First-principles data

Within r²SCAN, CuSi4P3 (Pmm2) is found to have an energy above competing phases of 18 meV/atom.
NiMgH4 (Cmcm) was studied in r²SCAN, where its energy above competing phases equals 39 meV/atom and its states at Fermi level equals 0.15 per eV per atom.
Within r²SCAN, NiPrO3 (Pnma) is found to have an energy above competing phases of -110 meV/atom.
Within r2SCAN+rVV10, C3H4O2Se (P-1) is found to have an energy above competing phases of 262 meV/atom.